Calculated properties

compound  symmetry  case  theory  density of states within about 0.2 eV of the Fermi energy [states/eV per atom]
AlSbP2Br2  P2/m  under 2 GPa  DFT-PBEsol  0.230